Simulation summary

- S5 Se1 Zr3 (space group Cm): rVV10 lowest optical-branch frequency at the BZ center (negative for an imaginary mode) 58.99 cm-1
- Ba2 Ca2 O1 P2 (space group I4/mmm): MACE-MPA-0 (machine-learned potential) lowest optical-branch frequency at the BZ center (negative for an imaginary mode) 73.22 cm-1
- Ag1 Ga1 Mg2 Te4 (space group I-42m), ε = +4.5% along [001], all other strain components zero: DFT (PBEsol) lowest optical-branch frequency at the BZ center (negative for an imaginary mode) 42.74 cm-1
- CdZn3O4 (space group P-4m2): BLYP lowest optical-branch frequency at the BZ center (negative for an imaginary mode) 73.03 cm-1
- Br1 Mg1 Sb1 Te2 (space group C2/m), lattice fixed to that of MgSbSe2Br: DFT (PBEsol) lowest optical-branch frequency at the BZ center (negative for an imaginary mode) 34.66 cm-1
- Mn2 Ni9 Sn1 (space group P-3m1): DFT (PBEsol) lowest optical-branch frequency at the BZ center (negative for an imaginary mode) 106.0 cm-1
- As1 Ir1 Te1 (space group Pmn2_1), (100) in-plane biaxial strain of +2%: DFT (PBEsol) lowest optical-branch frequency at the BZ center (negative for an imaginary mode) 93.78 cm-1
- F5 In1 Sn1 (space group Immm), (001) in-plane biaxial strain of +1.5%, no out-of-plane cell relaxation: DFT (r2SCAN) lowest optical-branch frequency at the BZ center (negative for an imaginary mode) 15.39 cm-1, average ε_∞ 2.525, directionally averaged long-wavelength refractive index 1.589
- I1 Li1 (space group P-3m1): PET-OMat-S+D3(BJ) (machine-learned potential) lowest optical-branch frequency at the BZ center (negative for an imaginary mode) 47.11 cm-1
- P2Te2S (space group R-3m): vdW-DF2 lowest optical-branch frequency at the BZ center (negative for an imaginary mode) -128.3 cm-1
- RuGe (space group P6/mmm): DFT (r2SCAN) lowest optical-branch frequency at the BZ center (negative for an imaginary mode) -177.3 cm-1
- Ca4MgTe5 (space group Immm), +2% biaxial strain in the (001) plane, other dimensions held: DFT (PBEsol) lowest optical-branch frequency at the BZ center (negative for an imaginary mode) -45.43 cm-1, average ε_∞ 7.128, directionally averaged long-wavelength refractive index 2.670
- Pt1 Ta1 (space group P4/nmm): PET-OMat-S (machine-learned potential) lowest optical-branch frequency at the BZ center (negative for an imaginary mode) 103.9 cm-1
- Bi1 Cl6 In2 Rb1 (space group R3): hybrid DFT (HSE06) lowest optical-branch frequency at the BZ center (negative for an imaginary mode) 33.80 cm-1
- Ca3 O6 W1 (space group C2/m): PET-MAD-S 1.6+D3(BJ) (machine-learned potential) lowest optical-branch frequency at the BZ center (negative for an imaginary mode) 30.63 cm-1
- CoAuAgIn2 (space group P3m1): DFT (r2SCAN) lowest optical-branch frequency at the BZ center (negative for an imaginary mode) 21.97 cm-1
- Ag5 Sr1 (space group P6/mmm): DFT (r2SCAN) lowest optical-branch frequency at the BZ center (negative for an imaginary mode) 49.83 cm-1
- Ag3PdNi (space group P2/m), at 16 GPa: DFT (r2SCAN) (remark: doubtful) lowest optical-branch frequency at the BZ center (negative for an imaginary mode) 55.84 cm-1
- Al2 Mg2 S2 Se3 (space group P-3m1): HSE06+D3 lowest optical-branch frequency at the BZ center (negative for an imaginary mode) 37.24 cm-1
- O1 Ta1 (space group R-3m), at p = 16 GPa: DFT (PBEsol) lowest optical-branch frequency at the BZ center (negative for an imaginary mode) 235.9 cm-1
- AlInS2 (space group R-3m): hybrid DFT (HSE06) lowest optical-branch frequency at the BZ center (negative for an imaginary mode) -43.33 cm-1
- Sr2Al3Ge (space group R-3m): DFT (PBEsol) lowest optical-branch frequency at the BZ center (negative for an imaginary mode) 108.0 cm-1, phonon resistivity ρ_ph perpendicular to c at T = 300 K 29.96 μΩ cm, c-axis resistivity due to electron-phonon scattering at 300 K 33.81 μΩ cm, electron mean free path (EMFP) at 300 K 6.097 nm
- Al5 As4 In2 P3 (space group R3m): PET-OMAD-S (machine-learned potential) lowest optical-branch frequency at the BZ center (negative for an imaginary mode) 34.09 cm-1
- HfZr2CN2 (space group Immm): DFT (PBEsol) lowest optical-branch frequency at the BZ center (negative for an imaginary mode) 152.5 cm-1, electron-phonon interaction constant lambda 0.496, electron mean free path (EMFP) at 300 K 8.421 nm
- Ga1 Ru1 Sc1 (space group Imma): DFT (PBEsol) lowest optical-branch frequency at the BZ center (negative for an imaginary mode) 50.79 cm-1
- B1 Cu1 S2 (space group I-42d), -1% uniaxial strain parallel to [110]: DFT (PBEsol) lowest optical-branch frequency at the BZ center (negative for an imaginary mode) 103.7 cm-1, average ε_∞ 8.694, directionally averaged long-wavelength refractive index 2.949
- Au3 Cu5 (space group Cmmm), at p = 12 GPa: DFT (PBEsol) lowest optical-branch frequency at the BZ center (negative for an imaginary mode) 70.37 cm-1
- C5 Cr1 Si2 W2 (space group P3m1): DFT (PBEsol) lowest optical-branch frequency at the BZ center (negative for an imaginary mode) 50.50 cm-1
- Al1 Ga1 N1 P1 (space group P3m1): DFT (PBEsol) lowest optical-branch frequency at the BZ center (negative for an imaginary mode) 65.85 cm-1
- Co1 Ge1 Mn2 (space group F-43m), -0.75% uniaxial strain parallel to [001]: DFT (PBEsol) (remark: doubtful) lowest optical-branch frequency at the BZ center (negative for an imaginary mode) 218.1 cm-1
- Ge1 Rb2 Se1 Te1 (space group P2_1/m): PET-OMat-S (machine-learned potential) lowest optical-branch frequency at the BZ center (negative for an imaginary mode) 25.43 cm-1
- Hf3 N4 Zr1 (space group Cmmm): MACE-MPA-0 (machine-learned potential) lowest optical-branch frequency at the BZ center (negative for an imaginary mode) 82.20 cm-1